Calculated properties

Sc8AsSe3S4 (space group R-3m)
functional: r2SCAN meta-GGA
interband ε2 (3 eV): 3.7
interband ε2 (5 eV): 7.5